Computed values

At the r2SCAN level, MgMn3Ni4Sb4 in P-43m, cubic shows a magnetic moment of 0.99 μB/atom. At the r2SCAN+rVV10 level, MgW2CoP4 in P-6m2, hexagonal shows a magnetic moment of 0.00 μB/atom. According to r2SCAN+rVV10, cubic antiperovskite Ca3BiN has a magnetic moment of 0.00 μB/atom. According to r2SCAN, Pd3H2 in R-3c has a magnetic moment of 0.00 μB/atom. According to r2SCAN, NaTl3Lu2Mn2Sc2S10 in P3m1, trigonal has a magnetic moment of 0.00 μB/atom. According to r2SCAN+rVV10, Ag4MnO3S in P1, triclinic (remark: the magnetic order is undecided) has a magnetic moment of 0.03 μB/atom. At the r2SCAN+rVV10 level, FeSc2Te4 in C2/m, monoclinic shows a magnetic moment of 0.00 μB/atom. According to r2SCAN+rVV10, Zn2TiTe4 in Cm has a magnetic moment of 0.00 μB/atom.